DFT results

We ran WC on monoclinic ordered Mg₀.₂₅Cd₀.₂₅Hg₀.₂₅Zn₀.₂₅Te [Pm] (remark: doubtful: it includes the strain energy of another functional's geometry) and found that its energy of formation is -0.4 eV per atom. When trigonal PtHfS₄ [P-3m1] (-1% (0001) biaxial strain) is calculated with HSE06+D3, the lattice constant a is 3.529 Å, the lattice constant c is 11.36 Å, the density is 6.802 g/cm³, the mean distance to the nearest neighbour is 2.442 Å, the shortest distance from Pt to its first shell of neighbours is 2.371 Å and the longest distance from Pt to its first shell of neighbours is 2.371 Å. We ran PET-MAD-S 1.6 (machine-learned potential) on trigonal BiMgRaH [P3m1] (remark: without LO-TO splitting) and found that its top optical phonon is 1047 cm⁻¹. We ran DFT-PBEsol on rhombohedral Al₄Ag [R-3m] and found that its volume is 16 Å³ per atom. We ran hybrid DFT (HSE06) on hexagonal potassium metagallate [P6₃/mmc] and found that its theoretical smallest direct gap is 5.193 eV. We ran AM05 on alpha-ditantalum carbide and found that its density of states within about 0.2 eV of the Fermi level is 0.240 states/eV per atom. When Ba2GeAl [R3m] is calculated with DFT-PBEsol, the bulk modulus is 20 GPa. We ran SG4 on monoclinic Cu₂ThSr₂S₅ [C2/m] and found that its volume is 21 Å³ per atom. We ran hybrid DFT (HSE06) on rhombohedral AlB₄P₅ [R3m] and found that its volume is 13 Å³ per atom. We ran DFT-PBEsol on tetragonal SnAgZr [I4mm] and found that its elastic constant C44 is 36.80 GPa, its Drude plasma energy (mean over directions) is 4.528 eV, its Drude plasma energy (in the basal plane) is 5.066 eV, its Drude plasma energy (along c) is 3.190 eV, its resistivity times mean free path, ρλ (mean over directions) is 12.71 10⁻¹⁶ Ω m² and its resistivity times mean free path, ρλ (in the basal plane) is 10.26 10⁻¹⁶ Ω m². We ran hybrid DFT (HSE06) on YbNi4Zn [F-43m] (on the lattice of YbNi4Au) (remark: doubtful) and found that its net moment is 0.3 μB per atom. When monoclinic ordered In₀.₅Al₀.₅Se [C2/c] is calculated with r2SCAN+rVV10, the energy of formation is -0.8 eV per atom. When tetragonal LiBrF₄ [I-4] is calculated with hybrid DFT (HSE06), the theoretical band gap is 5.3 eV. When rhombohedral Ba₄N₂FCl [R-3m] is calculated with DFT (r2SCAN), the mean electron mass is 0.60 electron masses. When rhombohedral Al₂Ca₃Te₆ [R3] is calculated with HISS, the theoretical band gap is 1.7 eV. When tetragonal AlZn₂AgS₄ [I-42m] is calculated with PET-MAD-S 1.6 (machine-learned potential), the lowest optical phonon at the zone centre (negative if imaginary) is 59.56 cm⁻¹, the mean lattice thermal conductivity at 300 K is 3.770 W/(m K), the lattice thermal conductivity across the c axis at 300 K is 3.983 W/(m K), the lattice thermal conductivity along the c axis at 300 K is 3.343 W/(m K) and the mean lattice thermal conductivity at 300 K with a single isotope of each element is 3.834 W/(m K). We ran DFT (r2SCAN) on monoclinic NbRb₂CsSe₃Te [Cm] (+3% [010] uniaxial strain, lateral dimensions fixed) and found that its theoretical smallest direct gap is 2.116 eV. We ran AM05 on tetragonal Al₄W₂Nb₅Ti [I4mm] (under +3.6% shear between [110] and [001]) and found that its density of states within about 0.4 eV of the Fermi level is 0.755 states/eV per atom. When monoclinic ordered Sn₃.₅Ge₃Si₀.₅Pb [Pm] is calculated with DFT (r2SCAN), the density of states within about 0.4 eV of the Fermi level is 0.085 states/eV per atom and the energy of mixing from Sn7Ge6Si3 and Sn7Ge6Pb3 in the Pm structure is 11.02 meV/atom. When LiBeAs [P4/nmm] (+1.5% biaxial strain in the (100) plane) is calculated with DFT (LDA), the energy relative to the unstrained cell is 2.829 meV/atom and the mean in-plane stress, positive in tension is 2.215 GPa. We ran DFT (r2SCAN) on cubic ScYF₆ [Fm-3m] and found that its static permittivity is 6. We ran hybrid DFT (HSE06) on tetragonal NiMoTi₂ [P4/mmm] (remark: doubtful: it includes the strain energy of another functional's geometry) and found that its energy of formation is -0.2 eV per atom. We ran DFT (r2SCAN) on tetragonal SnCaBa [P4/nmm] and found that its mean electron mass is 0.17 electron masses. We ran hybrid DFT (HSE06) on Sr3Zn3BiAs2H3 [R3] and found that its highest zone-centre vibration of the computed cell is 1224 cm⁻¹ and its energy of mixing from SrZnBiH and SrZnAsH in the P3m1 structure is 8.921 meV/atom.